DFT results

Within PET-OMat-S (machine-learned potential), the (100) CaGa3Al surface (#107) (13.0 Å thick film) is found to have a surface energy per unit area of 0.60 J/m^2.
A neutral Nb-on-Fe antisite in NbFe2 (Fd-3m) (24-atom cell) was studied in r2SCAN, where its DOS within ~0.4 eV of EF equals 0.933 states/eV per atom, its spin polarization around the Fermi energy equals 26.72 %, its net μ_spin per cell equals 32.65 Bohr magnetons and its largest on-site spin moment equals 2.472 Bohr magnetons.
Within OFR2, the (11-20) Ni2SnSb surface (#187) (9.8 Å thick film) is found to have a WF of 4.61 eV.
Within vdW-DF2, the neutral molybdenum vacancy (V_{Mo}) (site 2 of 3) in Mo2STe3 (#187) (supercell of 36 atoms) (remark: doubtful) is found to have a net μ_spin per cell of 0.360 Bohr magnetons and a largest on-site spin moment of 0.030 Bohr magnetons.
the (010) BaSr2FeO5 surface (#71) (5.8 Å thick film) was studied in r2SCAN (remark: doubtful), where its largest on-site spin moment equals 2.997 Bohr magnetons.
Arsenic on the silicon site (As_{Si}) in Mg2LaSi2 (#139) (doped with 4.17% arsenic) was studied in r2SCAN, where its DOS within ~0.4 eV of EF equals 0.393 states/eV per atom.
A neutral Cu interstitial in PtPdF5 (C2/c) (28-atom cell) was studied in PBEsol, where its DOS within ~0.4 eV of EF equals 0.449 states/eV per atom, its spin polarization around the Fermi energy equals 16.47 %, its net μ_spin per cell equals 1.004 Bohr magnetons and its largest on-site spin moment equals 1.104 Bohr magnetons.
Ge substituting for Si in Co7Si (Fm-3m) (1 in 4) was studied in r2SCAN (remark: doubtful), where its substitutional energy equals 0.82 eV.
HfZr3Se8 (P1) was studied in WC, where its cell volume per atom equals 22.5 Å³ per atom.
Within r2SCAN+D3(BJ)-ATM+SOC, Sc2Hf3N4 (#164) is found to have a DOS within ~0.2 eV of EF of 0.301 states/eV per atom.
Within PBEsol, Hf4AuGaN2 (#187) is found to have a minimum optical phonon frequency ω_min at the Γ point (imaginary modes negative) of 52.01 1/cm.
Within HSE06, the neutral silicon vacancy (V_{Si}) (next to 4 Ge) in Ge4Si3C3 (#8) (30-atom host supercell, chemical potentials taken from the elemental phases) (remark: doubtful: it includes the strain energy of another functional's geometry) is found to have an E_f of -0.74 eV.
Within HSE06+D3, a two-dimensional structure of ZrS2Br2 (#12) (1-layer slab) is found to have a calculated bandgap of 2.55 eV.
Within r2SCAN, the (010) LaScNiS3 surface (#11) (9.3 Å thick film) is found to have an avg. NN distance rNN of 2.406 angstrom, a film thickness (nucleus to nucleus) of 9.371 angstrom and a minimum interatomic distance of 2.180 angstrom.
Within HSE06, Ti substituting for Mn in Rb2MnF5 (P4/mmm) (1 in 4) is found to have a calculated energy gap between occupied and unoccupied states of 2.038 eV, a net μ_spin per cell of 5 Bohr magnetons and a largest on-site spin moment of 4.379 Bohr magnetons.
the (100) In3Ga2As2Sb3 surface (#119) (6.6 Å thick film) was studied in HSE06, where its calculated bandgap equals 0.34 eV.